Simulation summary

formula & space group & case & method & surface energy σ [J m⁻²] & experimental value \\
\hline
anatase titanium dioxide & - & (110) facet, slab thickness = 5.3 Å & Buckingham (force field) & 2.16 & TiO2 (anatase, I41/amd): mean surface energy = 0.74 J/m² (anhydrous surface) \\
IrMoO5 & Amm2 & (010) facet, slab thickness = 5.9 Å & DFT (PBE) & 0.71 & - \\